Simulation summary

DFT-PBEsol run on rhombohedral InGa₃As₄ (space group R3m) finished: unit cell dimension a = 4.092 angstrom, c-axis lattice parameter = 40.18 angstrom
DFT-PBEsol run on orthorhombic Cs₂HgGeCl₆ (space group Amm2), neutral Cl vacancy (V_Cl) (next to 1 Ge and 1 Hg), 30-atom cell, from the pure elements finished: E_form = 1.60 eV
DFT (LDA) run on MoFeP (space group Pnma), (100) surface, 11.7 Å film (remark: doubtful) finished: E_vac − E_F = 5.04 eV
PBE+D3(BJ) run on (001)-oriented monoclinic GeSiO₄ surface (space group C2), 6.3 Å film finished: calculated direct band gap = 2.880 eV